## InAl5As5Sb in Cm, No. 8
MACE-MPA-0 (machine-learned potential) results
formation enthalpy: -0.37 eV/atom

## barium aluminum tantalate (Ba2AlTaO6) in Fm-3m, No. 225
PBEsol results
formation enthalpy: -3.16 eV/atom

## Ta4MoFe3 in I4/mmm, No. 139
GAM results
remark: doubtful: it includes the strain energy of another functional's geometry
formation enthalpy: 0.06 eV/atom

## Pt2CoNi9 in P4/mmm, No. 123
r2SCAN results
formation enthalpy: -0.06 eV/atom

## Au2InSn in P4/mmm, No. 123
PBEsol results
formation enthalpy: -0.07 eV/atom

## NbVO5 in P4/nmm, No. 129
r2SCAN results
formation enthalpy: -2.75 eV/atom

## Ti2FePd9 in P4/mmm, No. 123
r2SCAN results
formation enthalpy: -0.51 eV/atom

## SnSb2O6 in C2/c, No. 15
MS2 results
remark: doubtful: it includes the strain energy of another functional's geometry
formation enthalpy: -1.52 eV/atom

## ordered Ga0.75Al0.25Se0.75S0.25 in P3m1, No. 156
r2SCAN+D3(BJ) results
formation enthalpy: -0.74 eV/atom

## VSi4 in Im-3m, No. 229
r2SCAN results
formation enthalpy: 0.09 eV/atom

## Ba2Ag4InGe3 in P-4m2, No. 115
MS-B86bl results
formation enthalpy: -0.33 eV/atom

## Ta2CoAl3 in P63/mmc
LDA results
remark: doubtful: it includes the strain energy of another functional's geometry
formation enthalpy: -0.42 eV/atom